Calculated properties

Formula, Symmetry, Functional, C_abs/V of a small sphere in water (400–700 nm) [μm²/μm³], C_abs/V of a small sphere in water (700–1350 nm) [μm²/μm³]
In1 Ni1 Zr1, No. 51, r2SCAN, 11, 3.9